ωB97M-V//r2SCAN+rVV10 gives the reaction Ga* + 3 F* + 2 HNMe2(g) → Ga vacancy + GaF(NMe2)2(g) + 2 HF(g) at a top Ga atom (originally bonded to 5 F) on fivefold site of GaF$_3$(01$\bar{1}$2) (in-plane supercell area: 2.01 nm2) (remark: r2SCAN+rVV10 missed its lab check on which materials etch) a total reaction energy per atom removed of 5.27 eV.
ωB97M-V//r2SCAN+rVV10 predicts that the reaction Zn* + 2 Cl* + 2 PMe3(g) → Zn vacancy + ZnCl2(PMe3)2(g) at a top Zn atom (originally bonded to 4 Cl) on (100) facet of δ-ZnCl$_2$ (in-plane supercell area: 1.82 nm2) (remark: not checked against measurements) has a total reaction energy per atom removed of 0.51 eV.
RPBE//r2SCAN+rVV10 predicts that the reaction Zr* + 4 F* + SiI4(g) → Zr vacancy + ZrF3I(g) + SiFI3(g) at a top Zr atom (originally bonded to 6 F) on ($\bar{1}$11) face of β-ZrF$_4$ (in-plane supercell area: 1.80 nm2) (remark: r2SCAN+rVV10 missed its lab check on which materials etch) has a total reaction energy per atom removed of 0.40 eV.
RPBE//r2SCAN+rVV10 gives the reaction Sn* + 4 F* + 2 SiCl4(g) → Sn vacancy + SnF2Cl2(g) + 2 SiFCl3(g) at a top Sn atom (originally bonded to 6 F) on SnF$_4$(001) facet (in-plane supercell area: 1.65 nm2) (remark: r2SCAN+rVV10 missed its lab check on which materials etch) a total reaction energy per atom removed of -0.20 eV.
RPBE//r2SCAN+rVV10 predicts that the etch reaction CoCl2(s) + 2 THF(g) → CoCl2(THF)2(g) of solid CoCl$_2$ [R-3m] (remark: only r2SCAN+rVV10 has a lab check's verdict) has a total reaction energy per atom removed of -0.09 eV.
rev-vdW-DF2//r2SCAN+rVV10 predicts that the reaction Zn* + 2 F* + Sn(acac)2(g) → ZnF(acac)(g) + SnF(acac)(g) at the added Zn atom (originally bonded to 5 F) on ZnF2(110) with one added ZnF2 unit (1.65 nm² cell) (remark: r2SCAN+rVV10 missed its lab check on which materials etch) has a total reaction energy per atom removed of 1.14 eV.
HSE06-D3(BJ)//r2SCAN+rVV10 predicts that the reaction Mg* + 2 Cl* + 2 CF3COOH(g) → Mg vacancy + Mg(CF3COO)2(g) + 2 HCl(g) at a top Mg atom (originally bonded to 5 Cl) on MgCl2(10-14) (1.56 nm² cell) (remark: r2SCAN+rVV10 missed its lab check on which materials etch) has a total reaction energy per atom removed of 3.05 eV.
ωB97M-V//r2SCAN+rVV10 gives the reaction Al* + 3 F* + 3 SiH4(g) → Al vacancy + AlH3(g) + 3 SiH3F(g) at a top Al atom (originally bonded to 2 O and 2 F) on am-Al$_2$O$_3$ with 7.2 F per nm² of surface (in-plane supercell area: 1.11 nm2) (remark: r2SCAN+rVV10 missed its lab check on which materials etch; one patch of a glass that a learned potential made; the surface is metastable, as it has a lower form) a total reaction energy per atom removed of 4.90 eV.